Simulation summary

ordered Sr1.5Ca1.5Ga2P4 (space group C2)
functional: DFT (LDA)
remark: doubtful: it includes the strain energy of another functional's geometry
mixing enthalpy with respect to C2/c Sr3Ga2P4 and C2/c Ca3Ga2P4: 7.94 meV/atom